{"formula": "amorphous InGaZnO4 (cooled at 270 K/ps)", "case": "O atom (bonded to 1 In, 2 Ga and 1 Zn; to 1 In, 1 Ga and 1 Zn without the defect; 2.67 Å from the defect) at an O vacancy holding one H (charge +1; as H on metal; the missing O was bonded to 1 In and 2 Zn; nearest metals Zn at 1.8 Å, In at 2.2 Å, Zn at 2.3 Å, In at 2.8 Å and Ga at 3.1 Å)", "xc": "r2SCAN", "remark": "such values missed their lab check; a learned potential made the glass; includes a lasting rearrangement of the glass", "¹⁷O NMR quadrupolar coupling parameter C_Q [MHz]": -3.81, "asymmetry parameter of the nuclear quadrupole interaction": 0.70}
{"formula": "α-gallium(III) oxide", "sg": "R-3c", "case": "As replacing O, charge state -1", "xc": "PBEsol", "As–Ga distance to the 2 nearest Ga neighbors [Å]": 2.20, "harmonic arsenic–gallium stretch constant for the 2 closest gallium atoms [eV/Å²]": 16.2, "d(As–Ga) for the 3rd–4th nearest Ga atoms [Å]": 2.27, "As–Ga bond-stretching force constant k (3rd–4th closest Ga atoms) [eV/Å²]": 12.4}
{"formula": "wurtzite-type GaN with scandium substituted on 8.33% of the cation sites", "case": "(0001) film, ε_xx = ε_yy = +2%, single SQS cell (Ga44Sc4N48)", "xc": "PBEsol", "remark": "the same calculation in r2SCAN+rVV10 missed its lab check", "basal-plane high-frequency permittivity ε_∞,11, 3 ∥ c": 6.13, "high-frequency dielectric constant parallel to the c axis": 6.22}
{"formula": "interstitial H in a TaN(001)/m-HfO2(001)/TaN(001) stack", "case": "located in the electrode at a distance of 3.3 Å from interface #1, areal concentration 7.5×10¹³ cm⁻²", "xc": "LAK", "remark": "one site in one model; unstable Bader basins", "charge state of the H atom by Bader charge partitioning [e]": -0.57}
{"formula": "interstitial F in amorphous Ga-Zn oxide (Ga:Zn = 1:1)", "case": "charge -1, as a fluoride ion, with F bonded to Ga at 1.89 Å, Zn at 2.07 Å", "xc": "r2SCAN", "remark": "a learned potential made the glass", "highest harmonic wavenumber of the defect with the host atoms frozen [cm^-1]": 462, "Bader partial charge on that fluorine [e]": -0.80}
{"formula": "NbSi2 (niobium disilicide)", "sg": "P6422", "case": "(10-10) face, outer planes as cut: Si/Si2/Nb/Si2 at depths of 0.0/0.7/1.3/2.0 Å", "xc": "RPBE//rev-vdW-DF2", "remark": "not checked against measurements", "electron work function [eV]": 4.57, "experimental value": "NbSi2 (P6222): work function 4.2 eV"}
{"formula": "organosilicate glass (SiCOH) with one methyl group to each Si (modelled as Si22C22O33H66)", "case": "reaction Si-CH3 + NH3 → Si-NH2 + CH4 of one molecule with one Si-CH3 bond, at one 1.84 Å bond picked for a low transition state, with the attacked Si bonded to 3 O and 1 C, and the leaving C to 3 H and 1 Si at angles of 110°, 111° and 113° to the bond", "xc": "PBE0-D3(BJ) on r²SCAN+rVV10 geometries", "remark": "barely checked against measurements; the glass is a bond-switching model; probably about 0.2 eV too low, to judge by coupled cluster on molecules", "relative TS energy ΔE_TS (w.r.t. the gas-phase reactant and guest-free glass) [eV]": 2.03, "barrier height from the molecule's lowest-energy configuration adjacent to the bond [eV]": 2.15}
{"formula": "amorphous In-Ga-Zn oxide (In:Ga:Zn = 1:3:6)", "case": "O atom (bonded to 1 Ga and 3 Zn at 1.84 to 2.07 Å), defect-free, quenched sample 3", "xc": "r²SCAN with semicore states", "remark": "such values missed their lab check; a learned potential made the glass", "¹⁷O NMR quadrupolar coupling parameter C_Q [MHz]": -1.99}
{"formula": "H-precovered GaN(0001), reaction site excepted", "case": "reaction CH3* + H* → CH4(g) (recombinative desorption) at two neighbouring top atoms (Al-CH3 and Ga-H), H on 3 of every 4 surface atoms, 1.05 nm² slab cell", "xc": "transition-state theory on RPBE//r²SCAN+rVV10", "remark": "r2SCAN+rVV10 missed its lab check on barriers", "log10 of the rate constant in s⁻¹ at 700 °C": 2.5, "log10 of the rate constant in s⁻¹ at 900 °C": 4.3, "log10 of the rate constant in s⁻¹ at 1100 °C": 5.6}
{"formula": "Σ33 [1-10] symmetrical tilt boundary on the (441) plane in b.c.c. molybdenum", "xc": "RPBE", "remark": "not checked against measurements", "work of separation, W_sep [J/m²]": 3.84}
{"formula": "decomposition of the BO adsorbate to B and O adatoms on mixed Ni/Si-terminated NiSi(111)", "xc": "r²SCAN+rVV10//rev-vdW-DF2", "remark": "the same calculation in rev-vdW-DF2 missed its lab check; the barrier may be too low, as DFT didn't follow the whole path", "barrier height from the adsorbed reactant to the transition state [eV]": 1.43}
{"formula": "dissociative electron capture by IrCl(PF3) in the gas phase giving IrCl + PF3⁻", "xc": "r²SCAN-D4//ωB97X-D3(BJ)", "remark": "not checked against measurements", "thermodynamic threshold energy at 0 K [eV]": 2.78}